First-principles data

| formula | space group | system | method | remark | result |
|---|---|---|---|---|---|
| Al2Hf5C3 | R-3m, #166 | S interstitial | r2SCAN | with the framework broken | binding energy of one added S atom 1.01 eV |
| Zr2Hf2O | P4/mmm, #123 | S interstitial | r2SCAN | - | binding energy of one added S atom 2.29 eV; volume that one added S atom takes up 14.0 Å³; change of the cell's net moment with one S atom added 0.00 μB |
| Mo2MgO7 | P2_1/c, #14 | S interstitial | r2SCAN | - | binding energy of one added S atom -1.45 eV; volume that one added S atom takes up 13.0 Å³; change of the cell's net moment with one S atom added 0.00 μB |
| RhZn | Pm-3m | interstitial S | r2SCAN | - | binding energy of one added S atom -1.91 eV; volume that one added S atom takes up 22.2 Å³; change of the cell's net moment with one S atom added 0.00 μB |
| Bi3Sc4Te | Cmmm, #65 | S interstitial | r2SCAN+rVV10 | sensitive to the k-mesh | binding energy of one added S atom 0.07 eV |
| Pd9Ba2Sb3 | C2/c, #15 | S interstitial | r2SCAN | - | binding energy of one added S atom 0.37 eV; volume that one added S atom takes up 26.6 Å³; change of the cell's net moment with one S atom added 0.00 μB |
| Al6NbZr | P4/mmm, #123 | S interstitial | r2SCAN | with the framework broken | binding energy of one added S atom -1.68 eV |
| Y4Si3 | I-43d, #220 | S interstitial | r2SCAN | - | binding energy of one added S atom 0.67 eV; volume that one added S atom takes up 23.2 Å³; change of the cell's net moment with one S atom added 0.00 μB |